DFT results

According to r²SCAN+rVV10, GaBi3 (space group R-3m) has a net magnetic moment μ of 0.00 μB per atom.
At the r²SCAN+rVV10 level, RuInGa2 (space group P21/c) shows a net magnetic moment μ of 0.00 μB per atom.
According to r2SCAN, LiSbSe2 (space group Fd-3m) has a net magnetic moment μ of 0.00 μB per atom.
According to r²SCAN+U, HfV(BO3)2 (space group R-3) has a net magnetic moment μ of 0.00 μB per atom.
According to r2SCAN, MgGaTiN3 (space group Cc) has a net magnetic moment μ of 0.00 μB per atom.
According to r2SCAN, Dy2O2Se (space group P-3m1) (remark: 4f moments left out) has a net magnetic moment μ of 0.00 μB per atom.
At the HSE06 level, Lu3ScSi4O14 (space group P2) shows a net magnetic moment μ of 0.00 μB per atom.
According to HSE06, Zn2PdAuO4 (space group P2/m) has a net magnetic moment μ of 0.00 μB per atom.